DFT results

According to rVV10, the (010) surface of PtNiSi2 in Pmc21 (17.6 Å film) has a density of states within about 0.2 eV of the Fermi level of 0.446 states/eV per atom.
According to rev-vdW-DF2, the (001) surface of orthorhombic PtSi in Pnma (8.9 Å film) (remark: doubtful) has a density of states within about 0.2 eV of the Fermi level of 0.426 states/eV per atom.
According to RPBE, the (100) surface of TiAl2 in Cmmm (7.9 Å film) has a density of states within about 0.2 eV of the Fermi level of 0.769 states/eV per atom.
At the DFT-PBEsol level, the (100) surface of tetragonal MoGeSi in No. 107 (4.9 Å thick film) shows a density of states within about 0.2 eV of the Fermi level of 0.939 states/eV per atom.
According to DFT-PBEsol, the (110) surface of FeCo2Si in Fm-3m (5.9 Å film) has a density of states within about 0.2 eV of the Fermi level of 0.761 states/eV per atom, a spin polarisation near the Fermi level of -23.44 % and a largest spin moment on one atom of 2.851 μB.
According to DFT-PBE, WC-type MoN in P-6m2 has a density of states within about 0.2 eV of the Fermi level of 0.560 states/eV per atom and a mean Fermi velocity of 6.143 10⁵ m/s.
According to AM05, ZrMoCN in P3m1 has a density of states within about 0.2 eV of the Fermi level of 0.374 states/eV per atom and a mean Fermi velocity of 3.815 10⁵ m/s.
According to DFT-PBE, orthorhombic MoWNb in No. 42 has a density of states within about 0.2 eV of the Fermi level of 0.488 states/eV per atom and a mean Fermi velocity of 7.876 10⁵ m/s.
According to DFT-PBE, the (110) surface of tetragonal AgCo in No. 129 (3.9 Å thick film) has a density of states within about 0.2 eV of the Fermi level of 0.888 states/eV per atom, a spin polarisation near the Fermi level of -73.08 % and a largest spin moment on one atom of 1.883 μB.
According to DFT (LDA), the (001) surface of MgAg2 in Immm (13.3 Å film) has a density of states within about 0.2 eV of the Fermi level of 0.291 states/eV per atom.
According to DFT-PBE, the (001) surface of TiN (4.2 Å thick film) has a density of states within about 0.2 eV of the Fermi level of 0.534 states/eV per atom.
At the DFT-PBEsol level, the (10-10) surface of Fe2P-type Pd2Si (16.7 Å thick film) shows a density of states within about 0.2 eV of the Fermi level of 0.213 states/eV per atom.
At the DFT-PBE level, the (110) surface of orthorhombic NiPdV in No. 44 (8.6 Å thick film) shows a density of states within about 0.2 eV of the Fermi level of 1.262 states/eV per atom.
At the DFT-PBEsol level, the (0001) surface of hexagonal SnCu3 in No. 194 (8.5 Å thick film) shows a density of states within about 0.2 eV of the Fermi level of 0.282 states/eV per atom.
According to r2SCAN+rVV10, the (110) surface of Ru2ZnGe in P4/mmm (4.2 Å film) has a density of states within about 0.2 eV of the Fermi level of 1.462 states/eV per atom.
At the DFT-PBEsol level, the (10-10) surface of Hf2ZrCN2 in P-3m1 (8.4 Å film) shows a density of states within about 0.2 eV of the Fermi level of 0.327 states/eV per atom.